Simulation summary

At the DFT (r2SCAN) level, BaZr4(AsO4)6 in R-3 shows an energy separation ΔE to the next valence band of 0.00 eV.

According to DFT (r2SCAN), Rb3Ag(PO4)2 in No. 2 has an energy separation ΔE to the next valence band of 0.11 eV.

According to DFT (r2SCAN), Na3CuTi2S6 in C2/m has an energy separation ΔE to the next valence band of 0.18 eV.

According to DFT (r2SCAN), La3Al2RhO9 in P-3m1 has an energy separation ΔE to the next valence band of 0.00 eV.

According to DFT (r2SCAN), RbNaRe2O8 in No. 12 has an energy separation ΔE to the next valence band of 0.00 eV.

According to r2SCAN+rVV10, C15H14BrNO2 in No. 2 has an energy separation ΔE to the next valence band of 0.08 eV.

According to r2SCAN+rVV10, AgIn5Se8 in C2 has an energy separation ΔE to the next valence band of 0.06 eV.

According to r2SCAN+rVV10, BaZnSiS4 in No. 43 has an energy separation ΔE to the next valence band of 0.00 eV.

According to r2SCAN+rVV10, Rb2Te3 in No. 62 has an energy separation ΔE to the next valence band of 0.00 eV.

At the r2SCAN+rVV10 level, RbNaThBr6 in P-31c shows an energy separation ΔE to the next valence band of 0.00 eV.

At the DFT (r2SCAN) level, mercury(II) tellurite in No. 2 shows an energy separation ΔE to the next valence band of 0.08 eV.

At the r2SCAN+rVV10 level, C4H7Cl3O in No. 14 shows an energy separation ΔE to the next valence band of 0.00 eV.

At the r2SCAN+rVV10 level, C15H12N4 in No. 2 shows an energy separation ΔE to the next valence band of 0.00 eV.

According to DFT (r2SCAN), K2Ni3S4 in No. 70 has an energy separation ΔE to the next valence band of 0.00 eV.

According to DFT (r2SCAN), Ag2ScGaS4 in I-4 has an energy separation ΔE to the next valence band of 0.21 eV.

At the r2SCAN+rVV10 level, C2H7IN6 in No. 33 shows an energy separation ΔE to the next valence band of 0.00 eV.

According to DFT (r2SCAN), BaBiO(BO3) in Pnma has an energy separation ΔE to the next valence band of 0.00 eV.

According to r2SCAN+rVV10, Cs2Sr3I8 in No. 12 has an energy separation ΔE to the next valence band of 0.00 eV.

According to r2SCAN+rVV10, Na3Tm2BiTe6 in C2/m has an energy separation ΔE to the next valence band of 0.00 eV.

According to DFT (r2SCAN), RbAg2Pb2F7 in No. 71 has an energy separation ΔE to the next valence band of 0.00 eV.

According to r2SCAN+rVV10, C6H2Cl3OTl in No. 15 has an energy separation ΔE to the next valence band of 0.00 eV.

According to r2SCAN+rVV10, Cs2ZrSe3 in Cmcm has an energy separation ΔE to the next valence band of 0.09 eV.

At the r2SCAN+rVV10 level, K4Mg3Cl10 in No. 139 shows an energy separation ΔE to the next valence band of 0.00 eV.

At the DFT (r2SCAN) level, magnesium tungstate in No. 13 shows an energy separation ΔE to the next valence band of 0.14 eV.

According to r2SCAN+rVV10, C3H6N10O2 in Pc has an energy separation ΔE to the next valence band of 0.00 eV.

According to r2SCAN+rVV10, Te6O11Cl2 in No. 63 has an energy separation ΔE to the next valence band of 0.00 eV.

According to r2SCAN+rVV10, Cs2SnBr5Cl in No. 107 has an energy separation ΔE to the next valence band of 0.06 eV.

At the r2SCAN+rVV10 level, Cs3KTe2 in No. 115 shows an energy separation ΔE to the next valence band of 0.03 eV.

At the r2SCAN+rVV10 level, KYZnTe3 in Cmcm shows an energy separation ΔE to the next valence band of 0.09 eV.

According to r2SCAN+rVV10, Rb3ClF2 in No. 71 has an energy separation ΔE to the next valence band of 0.15 eV.

At the r2SCAN+rVV10 level, TlGaI4 in No. 14 shows an energy separation ΔE to the next valence band of 0.00 eV.

At the r2SCAN+rVV10 level, C19H12BrN in No. 2 shows an energy separation ΔE to the next valence band of 0.01 eV.